Calculated properties

| Compound | Space group | Case | Method | Remark | Result |
|---|---|---|---|---|---|
| reaction [SnCl3(OH)(H2O)2] + Cl⁻ + H⁺ ⇌ [SnCl4(H2O)2] + H2O in aqueous solution | - | - | r2SCAN-D4/SMD//B3LYP-D4 with 12 explicit outer waters | not checked against measurements, and ωB97M-V/SMD's mean absolute error on binding constants is 1.8 log units | log10 of the equilibrium constant at 25 °C -1.2 |
| bare W(110) | - | ordered monolayer of the sulfonic acid C10H5F17O3S (R-SO3H → RSO3* + ½ H2, R = 1H,1H,2H,2H-perfluorodecyl), 2.36 molecules per nm², 1 per cell | r2SCAN+rVV10 on rev-vdW-DF2 geometries | this kind of calculation missed its lab check; such changes were mostly too negative | change in work function on coating -1.87 eV |
| the gas-phase reaction [LuF3]2 → 2 LuF3 | - | - | PBE0-D3(BJ) | not checked against measurements | dissociation enthalpy at 298 K 262.7 kJ/mol; reaction entropy at 298 K and 1 bar 183 J/(mol K) |
| Al_Hf–V_O pair at the 180° (010) DW in polar o-phase HfO2 (Pca2_1) | - | defect complex of charge +1 at (0, 0, 0) and (-0.25, -0.25, 0.25) in the paraelectric parent cell, 3-coordinated O site, one per 53 Å² of wall, tetragonal pattern unreversed, polar layers unshifted, oxygen staying within its cation tetrahedron as the wall advances | r2SCAN on r2SCAN+rVV10 geometries | not checked against measurements | barrier for the same area of wall without the defect 0.282 eV |
| gas-phase dissociative electron attachment e⁻ + RuCp(CO) → RuCp⁻ + CO | - | - | CCSD(T)//ωB97X-D3(BJ) | not checked against measurements; some of this molecule's thresholds have a large triples correction; a ground state's spin is unsure | thermochemical threshold energy at 0 K 1.79 eV |
| Mo | Im-3m | interstitial Ar, under 1 bar of Ar, if no compound forms | PBEsol on rescaled r2SCAN geometries | not checked against measurements | log10 of the solubility in Ar atoms per host atom (100 °C) -172.0; log10 of the solubility in Ar atoms per host atom (400 °C) -98.3; log10 of the solubility in Ar atoms per host atom (800 °C) -64.1 |
| the reaction CH3Br* → CH3* + Br* on N/Ti-terminated TiN(100) | - | - | r2SCAN+rVV10//rev-vdW-DF2 | the same calculation in rev-vdW-DF2 missed its lab check | activation barrier from the adsorbed reactant 0.14 eV; energy of the transition state relative to the gas-phase reactant -0.44 eV |
| gaseous AlCl2(NH3) | - | name: amminedichloroaluminium | ωB97M-V//ωB97X-D3(BJ) | - | change in the cation's energy on relaxing from the neutral's geometry -1.24 eV; change in the anion's energy on relaxing from the neutral's geometry (the anion is in loosely held pieces) -0.57 eV |